Simulation summary

[r2SCAN meta-GGA] TlPdTeO6 (space group P-31c, no. 163): states at the Fermi level = 0.39 per eV per atom
[r2SCAN meta-GGA] BaCa2Pt7B2 (space group R-3m, no. 166): states at the Fermi level = 0.23 per eV per atom